DFT results

AM05 gives the (100) surface plane of AlIn<sub>4</sub>P<sub>3</sub>Sb<sub>2</sub> (I-4m2, no. 119) (6.4-Å-thick slab) a VBM depth below vacuum of 4.49 eV.

hybrid DFT (HSE06) predicts that a (100) surface slab of IrZn<sub>8</sub> (approx. thickness: 8 Å, orientation: {110} (parent cubic basis), substitution: Ag for outermost Zn) has a D(E) averaged from about 0.2 eV below to about 0.2 eV above E<sub>F</sub> of 0.264 states/eV per atom.

r2SCAN+D4 predicts that C<sub>3</sub>N<sub>2</sub>H<sub>4</sub>I (C2/m, no. 12) (remark: doubtful) has a directional harmonic mean hole mass ⟨1/m<sub>h</sub>*⟩⁻¹ of 3.483 m_0.

AM05 gives a neutral phosphorus monovacancy (V<sub>P</sub>) (next to 6 Ru and 3 Zr) in PRuZr (P31m, no. 157) (supercell size: 27 atoms) a D(E) averaged from about 0.4 eV below to about 0.4 eV above E<sub>F</sub> of 0.488 states/eV per atom.